Calculated properties

compound & space group & system & method & remark & result \\
\hline
Sr$_{3}$V$_{0.5}$Ru$_{1.5}$O$_{7}$ & #139 & random-alloy phase & r2SCAN+U & - & formation enthalpy -2.48 eV per atom \\
HgCd$_{2}$S$_{3}$ & #9 & Hg-site Li (Li$_{\mathrm{Hg}}$) & DD-RSH-CAM & further charges may be stable & trap level E$_{t}$ − E$_{v}$ (1-/1+) 0.49 eV; trap depth E$_{c}$ − E$_{t}$ (1-/1+) 1.45 eV \\
CaZn$_{2}$N$_{2}$(01$\bar{1}$1) surface & #164 & outermost layer N, subsurface CaZn$_{2}$ & r2SCAN meta-GGA & - & surface energy γ 1.18 J/m^2 \\
bixbyite indium(III) oxide & - & interstitial vanadium diffusion, charge state +3, unpaired electrons: 2 & RPA+ on HSE06's orbitals & this method missed its lab check & ΔE$_{m}$ for three-dimensional migration 1.69 eV \\